Simulation summary

[r2SCAN] migration of sulfur in the plane of the coincidence interface between Ir(111) and the Ti-terminated (111) face of TiN, matched at 16:13 surface cells, rotated by 13.9°, TiN strained by 0.8% and 0.8% (remark: this method missed its lab check; an idealized interface): energy of the substitutional S above the most stable state of S there = 0.33 eV, energy of the pair of substitutional S and a vacancy on Ir sites above the most stable state of S there = 0.00 eV, energy of the S interstitial or interstitialcy above the most stable state of S there = 1.15 eV